Q: What does r2SCAN give for amorphous Zr50N35Ta10B5 (remark: a learned potential made the glass; some cells are partly ordered)?
A: The harmonic vibrational heat capacity per unit mass at 100 K is 0.151 J g⁻¹ K⁻¹, the harmonic vibrational heat capacity per unit mass at 150 K is 0.211 J g⁻¹ K⁻¹, the harmonic vibrational heat capacity per unit mass at 200 K is 0.253 J g⁻¹ K⁻¹, the harmonic vibrational heat capacity per unit mass at 250 K is 0.281 J g⁻¹ K⁻¹, the harmonic vibrational heat capacity per unit mass at 300 K is 0.300 J g⁻¹ K⁻¹ and the harmonic vibrational heat capacity per unit mass at 400 K is 0.323 J g⁻¹ K⁻¹.